When substitutional F at the O site in low-density amorphous InGaZnO4 (ρ = 5.53 g/cm³) (charge -1, as a fluoride ion, with two electrons trapped near it, with F bonded to Ga at 1.86 Å, In at 2.32 Å, In at 2.62 Å) is calculated with r²SCAN (remark: a learned potential made the glass; a lower form of another sort isn't counted), the harmonic frequency of the defect's highest localized mode with the host clamped is 451 cm^-1 and the net Bader charge of that fluorine atom is -0.81 e.